Computed values

Q: What does GGA-PBE give for θ-tantalum mononitride [P-6m2] (under biaxial strain of +3% in the (0001) plane)?
A: The unit cell dimension a is 3.041 Å, the lattice parameter c is 2.872 Å, the volumetric mass density is 14.08 g/cm^3, the mean NN distance is 2.268 Å, the minimum first-shell coordination distance d_min of Ta is 2.268 Å and the maximum distance from Ta to its first-shell neighbors is 2.268 Å.
Measurements on unstrained TaN (hexagonal) find a density of 14.34 g/cm³ (X-ray). Measurements on unstrained TaN (δ, WC type, P-6m2) find a = 2.925, c = 2.876 Å (N-deficient, TaN0.80-TaN0.90).